(110)-oriented rutile SnO₂ with a bare surface, reaction Sn* + 2 Zn(CH3)2(g) → [2 Zn in Sn's place]* + Sn(CH3)4(g) at a top Sn atom (originally bonded to 5 O), surface area of 1.29 nm² per cell | rev-vdW-DF2//r2SCAN+rVV10 (remark: not checked against measurements; sensitive to the slab's thickness) | calculated reaction energy of the conversion reaction: -1.28 eV
clean (1̄11) facet of m-ZrO₂, reaction Zr* + 2 Zn(CH3)2(g) → [2 Zn in Zr's place]* + Zr(CH3)4(g) at a top Zr atom (originally bonded to 6 O), surface area of 1.33 nm² per cell | RPBE//r2SCAN+rVV10 (remark: not checked against measurements) | calculated reaction energy of the conversion reaction: 5.43 eV
(110)-oriented rutile TiO₂ with a bare surface, reaction Ti* + 2 Zn(CH3)2(g) → [2 Zn in Ti's place]* + Ti(CH3)4(g) at a top Ti atom (originally bonded to 5 O), surface area of 1.15 nm² per cell | r2SCAN+rVV10 (remark: not checked against measurements; sensitive to the slab's thickness) | calculated reaction energy of the conversion reaction: 3.10 eV